Simulation summary

Ti3Co2In [P4/mmm] by r²SCAN => 5p orbital population per In atom (occupied states) 2.5, mean energy of the filled indium 5p states measured from the Fermi level -3.09 eV
Sc5SnGe2 [I4/mcm] by r²SCAN => 4s orbital population per Ge atom (occupied states) 1.4, mean energy of the filled germanium 4s states measured from the Fermi level -8.78 eV, 4p orbital population per Ge atom (occupied states) 3.4, mean energy of the filled germanium 4p states measured from the Fermi level -2.61 eV
AgBiZrS4 [Imma] by r²SCAN => 3p orbital population per S atom (occupied states) 4.7, VBM-referenced center of mass of the occupied S 3p partial DOS -2.77 eV
URhSn [P-62m] by r²SCAN => 5s orbital population per Sn atom (occupied states) 1.2, mean energy of the filled tin 5s states measured from the Fermi level -7.95 eV, 5p orbital population per Sn atom (occupied states) 2.5, mean energy of the filled tin 5p states measured from the Fermi level -3.08 eV